Simulation summary

- Ir(100) slab with a single Nb-for-Ir substitution at 3.8 Å depth: rev-vdW-DF2 (remark: this method missed its lab check on pure metals; the real surface reconstructs, unlike this one) energy to replace one iridium atom with niobium using the elemental solids as reservoirs -1.76 eV
- amorphous gallium-zinc oxide (1:5 Ga:Zn), Ga atom (bonded to 4 O; 3.41 Å from the defect) at interstitial H (charge -1; as H on metal; nearest metals Zn at 1.7 Å, Zn at 1.8 Å, Zn at 2.9 Å, Zn at 3.0 Å and Ga at 3.1 Å): LAK on r2SCAN geometries (remark: such values missed their lab check; a learned potential made the glass; usually not the lowest form at this charge) gallium-71 quadrupolar coupling C_Q 16.3 MHz
- amorphous indium-zinc oxide (1:5 In:Zn), Zn atom (bonded to 4 O; 3.53 Å from the defect) at an O vacancy holding two H (charge 0; as two H on metals; the missing O was bonded to 2 In and 2 Zn; nearest metals Zn at 2.1 Å, Zn at 2.1 Å, In at 2.2 Å, In at 2.8 Å and Zn at 3.2 Å): DFT (r2SCAN) (remark: such values missed their lab check; a learned potential made the glass) ⁶⁷Zn quadrupole coupling constant (C_Q) 8.4 MHz, EFG asymmetry parameter η 0.88
- bare monoclinic ZrO2(-111), band of the symmetric Hf-O stretch of O bonded to Hf and two Zr (mixed with the skeletal bend at Zr bonded to seven O; one mode per cell) at the reacting site after the step HfCl3* → HfCl2* + Cl* (earlier: HfCl4 dissociates at its bond to Cl), 1.3 nm² cell: rev-vdW-DF2 (remark: the product may have lower forms) average interatomic distance in the bonds that stretch 2.012 Å